Calculated properties

formula; space group; case; theory; remark; formation energy [eV]
zirconium tantalum carbide ZrTaC2; #123; neutral tantalum-site vacancy, 32-atom cell, μ_i = μ_i(pure element); GGA-PBE; -; 5.62
cobalt nickel silicide CoNi3Si8; #47; neutral nickel-site vacancy (site 2 of 2), 24-atom cell, μ_i = μ_i(pure element); GGA-PBE; doubtful: it includes the strain energy of another functional's geometry; 2.30
scandium indium niobium oxide ScInNb2O8; #3; neutral oxygen-site vacancy (next to 1 In, 1 Nb and 1 Sc), 24-atom cell, μ_i = μ_i(pure element); SevenNet-0 (machine-learned potential); -; 4.92
half-Heusler PtSnTi; -; neutral titanium on the platinum site, 24-atom cell, μ_i = μ_i(pure element); r²SCAN; -; 4.33
BiCuOTe; #129; neutral oxygen-site vacancy, 32-atom cell, μ_i = μ_i(pure element); r²SCAN; doubtful: it includes the strain energy of another functional's geometry; 3.34
niobium titanium oxide NbTi3O8; #65; neutral oxygen-site vacancy (site 2 of 3), 24-atom cell, μ_i = μ_i(pure element); GGA-PBEsol; -; 5.56
ordered Ge0.75Si0.25; #44; neutral germanium-site vacancy (next to 2 Ge and 2 Si), 32-atom cell, Ge-rich growth conditions; PET-MAD-S 1.6 (machine-learned potential); -; 3.10
tantalum tungsten silicide TaW2Si6; #69; neutral tungsten-site vacancy, 27-atom cell, μ_i = μ_i(pure element); PET-MAD-S 1.6 (machine-learned potential); -; 3.92
Hg2Zn3S2Te3; Cm; neutral S vacancy (next to 1 Hg and 3 Zn), 30-atom cell, from the pure elements; LDA; doubtful: it includes the strain energy of another functional's geometry; 2.09
MoS2Te2W; #187; neutral molybdenum-site vacancy, 24-atom cell, μ_i = μ_i(pure element); PET-MAD-S 1.6 (machine-learned potential); doubtful: it includes the strain energy of another functional's geometry; 2.36
ordered In0.5Ga0.5Sb; #1; neutral antimony-site vacancy (next to 2 Ga and 2 In), 36-atom cell, μ_i = μ_i(pure element); r²SCAN; doubtful; 2.68
ordered Hf0.75Zr0.25O2; #38; neutral oxygen-site vacancy (site 1 of 6), 24-atom cell, μ_i = μ_i(pure element); GGA-PBE; -; 6.13
Ba2LaNbO6; C2/m; neutral O vacancy (3-fold site), 30-atom cell, from the pure elements; GGA-PBE; -; 6.14
ordered W0.25Mo0.75N; #164; neutral nitrogen-site vacancy (next to 3 Mo and 3 W), 32-atom cell, μ_i = μ_i(pure element); MACE-MPA-0 (machine-learned potential); -; 1.41
ordered Sn0.5Si0.125Ge0.375; #156; neutral silicon-site vacancy, 32-atom cell, μ_i = μ_i(pure element); PET-MAD-S 1.6 (machine-learned potential); -; 0.28
SnTi2O6; C2; neutral H interstitial, 36-atom cell, from the pure elements; r2SCAN+D3(BJ)-ATM; doubtful: it includes the strain energy of another functional's geometry; 0.73